Calculated properties

HSE06 hybrid DFT gives Mn migration by the interstitial mechanism in zinc-blende ZnS in F-43m (path: the lowest for long-range travel, charge +2) (remark: not checked against measurements) a minimum eigenvalue of ΔP_ij = P_ij(saddle) − ⟨P_ij(ground state)⟩, averaged over orientations, P being the elastic dipole tensor (positive for expansion) of -2.0 eV, a second-largest eigenvalue of the migration dipole tensor P_sad − ⟨P_gs⟩, ground state averaged over its orientations, positive sign for dilation of 1.9 eV and a largest principal value of the saddle-point elastic dipole tensor relative to the orientationally averaged ground-state dipole tensor (positive for lattice expansion) of 1.9 eV.
HSE06 hybrid DFT gives Ga migration by the interstitial mechanism in CaF2 in Fm-3m (path: the lowest for long-range travel, charge +3) (remark: depends on the cell's size; not checked against measurements) a minimum eigenvalue of ΔP_ij = P_ij(saddle) − ⟨P_ij(ground state)⟩, averaged over orientations, P being the elastic dipole tensor (positive for expansion) of 0.2 eV, a second-largest eigenvalue of the migration dipole tensor P_sad − ⟨P_gs⟩, ground state averaged over its orientations, positive sign for dilation of 2.0 eV and a largest principal value of the saddle-point elastic dipole tensor relative to the orientationally averaged ground-state dipole tensor (positive for lattice expansion) of 19.6 eV.
HSE06 hybrid DFT predicts that diffusion of the C_O-V_O complex in hexagonal GeO2 (path: the lowest for long-range travel, charge 0) (remark: a rival form or path lies close; the supercell may bias an open shell's anisotropy; not checked against measurements) has a minimum eigenvalue of ΔP_ij = P_ij(saddle) − ⟨P_ij(ground state)⟩, averaged over orientations, P being the elastic dipole tensor (positive for expansion) of -0.5 eV, a second-largest eigenvalue of the migration dipole tensor P_sad − ⟨P_gs⟩, ground state averaged over its orientations, positive sign for dilation of 1.5 eV and a largest principal value of the saddle-point elastic dipole tensor relative to the orientationally averaged ground-state dipole tensor (positive for lattice expansion) of 8.0 eV.
DFT (PBEsol) predicts that interstitial platinum diffusion in ZnO (path: the lowest for long-range travel within one plane, charge +1) (remark: a rival form or path lies close; the supercell may bias an open shell's anisotropy; not checked against measurements) has a minimum eigenvalue of ΔP_ij = P_ij(saddle) − ⟨P_ij(ground state)⟩, averaged over orientations, P being the elastic dipole tensor (positive for expansion) of -2.8 eV, a second-largest eigenvalue of the migration dipole tensor P_sad − ⟨P_gs⟩, ground state averaged over its orientations, positive sign for dilation of -0.7 eV and a largest principal value of the saddle-point elastic dipole tensor relative to the orientationally averaged ground-state dipole tensor (positive for lattice expansion) of 2.0 eV.